MgCd₂ZnSe₄ [I4̄], (001) plane strained biaxially by -2.4%
functional: HSE06@PBE
theoretical E_g^dir: 1.950 eV

NaLiAl₂O₄ [Pc], (100) plane strained biaxially by +2%
functional: HSE06@PBE
theoretical E_g^dir: 5.812 eV